Crystal	Case	Functional	Remark	Mean length of the intact back bonds to O after the modification (surface Hf bonded to 2 Br of the added atoms) [Å]
initially bare monoclinic HfO2(-111), after replacing 6.9 O per nm² by 2 Br each	1.31 nm² cell	r2SCAN+rVV10	a rebuilt layer, which a real surface needn't reach	2.103